Q: What does transition-state theory on optB88-vdW//r2SCAN+rVV10 (no better than guessing on published processes) give for the initial uptake of HfCl4 after the inhibitor aniline (100 Pa; a layer with a one-molecule gap in each cell wherever it stays) on TiN(100) (bare) versus OH-terminated a-SiO2 at 4.1 per nm² (precursor at 10 Pa) (remark: r2SCAN+rVV10 missed its lab check on sticking probabilities; first steps on ideal surfaces, not a film's selectivity; one patch of a glass that a learned potential made; the slab has a lower form; this approach missed its lab check on selectivity; uptake on TiN(100) is rough)?
A: The base-10 logarithm of the TiN(100)-to-SiO2 uptake rate ratio at 150 °C is -1.8, the base-10 logarithm of the TiN(100)-to-SiO2 uptake rate ratio at 250 °C is -2.2 and the base-10 logarithm of the TiN(100)-to-SiO2 uptake rate ratio at 350 °C is -2.3.